Simulation summary

With HSE06+D3, we obtain for Cu2In2S5Zn [Cm, #8] a computed minimum direct energy gap of 1.32 eV, a D_calc of 4.75 g/cm^3 and an E_hull (compound itself excluded from the hull) of 12 meV atom⁻¹.
Calculations on BeCd4Te5 [I-4, #82] with B3LYP yield a computed minimum direct energy gap of 1.95 eV, a computed Eg^SOC of 1.64 eV, a D_calc of 5.39 g/cm^3 and an E_hull (compound itself excluded from the hull) of 21 meV atom⁻¹.
Calculations on AgBaBiSe3 [P21/c, #14] with HSE yield a computed minimum direct energy gap of 2.23 eV, a D_calc of 6.67 g/cm^3 and an E_hull (compound itself excluded from the hull) of 1 meV atom⁻¹.
With r²SCAN, we obtain for Cl3I3La2 [P-6, #174] a computed minimum direct energy gap of 3.14 eV.
With HSEsol, we obtain for zinc-blende AlAs [F-43m] a computed minimum direct energy gap of 2.90 eV, a computed Eg^SOC of 1.88 eV, a D_calc of 3.75 g/cm^3 and an E_hull (compound itself excluded from the hull) of -606 meV atom⁻¹. As measured, AlAs (F-43m) has a smallest direct gap of 3.0 eV (zincblende), a band gap of 2.16 eV (cubic, indirect) and a density of 3.76 g/cm³ (cubic, 300 K).
With HSE06+D3, we obtain for InSbS3 [Cmc21] a computed minimum direct energy gap of 1.77 eV, a D_calc of 4.90 g/cm^3 and an E_hull (compound itself excluded from the hull) of 71 meV atom⁻¹.
Calculations on CsRe3O6F10 [P-1] with HSE yield a computed minimum direct energy gap of 4.98 eV and a computed Eg^SOC of 4.87 eV.
With HSE, we obtain for Dy2MgO6Ti [P21/c, #14] (remark: 4f levels left out) a computed minimum direct energy gap of 5.14 eV and a computed Eg^SOC of 4.97 eV.
Calculations on α-tin monoselenide [Pnma, #62] with HSE yield a computed minimum direct energy gap of 1.11 eV. In the lab, it shows a smallest direct gap of 1.3 eV (bulk).
Calculations on CdGePSbSn [P1, #1] with HSE yield a computed minimum direct energy gap of 0.32 eV, a D_calc of 5.79 g/cm^3 and an E_hull (compound itself excluded from the hull) of 144 meV atom⁻¹.
Calculations on CdMg2O3 [I4/mmm, #139] with HSE yield a computed minimum direct energy gap of 4.21 eV.
With HSE, we obtain for InO4RaY [Pca21, #29] a computed minimum direct energy gap of 3.44 eV, a computed Eg^SOC of 3.34 eV, a D_calc of 7.13 g/cm^3 and an E_hull (compound itself excluded from the hull) of 111 meV atom⁻¹.
Calculations on Sr2Cu(SeO3)3 [P-1] with r2SCAN+U yield a computed minimum direct energy gap of 1.48 eV.
With r2SCAN+rVV10, we obtain for 1T-titanium(IV) sulfide [P-3m1, #164] a computed minimum direct energy gap of 0.62 eV.
Calculations on BaN8OSi6 [Imm2, #44] with HSE yield a computed minimum direct energy gap of 5.75 eV, a D_calc of 3.78 g/cm^3 and an E_hull (compound itself excluded from the hull) of -7 meV atom⁻¹.
With HSE, we obtain for HgOTl2 [R3m, #160] a computed minimum direct energy gap of 1.24 eV.